First-principles data

clean monoclinic HfO$_{2}$(001) surface, N atom (bonded to 2 C and Si, and to Hf of the surface) of intact adsorbed SiMe2(NMe2)2, at a coverage of 0.95/nm² by r2SCAN on r2SCAN+rVV10 geometries (remark: the surface is metastable, as it has a lower form; a bond of the surface opens) → ground-state QTAIM charge of N -1.49 e, N Bader charge (core-hole state, incl. hole charge) -1.32 e, number of electrons gained by the adsorbate on core-hole formation from Bader analysis, which overestimates the charge transfer 0.16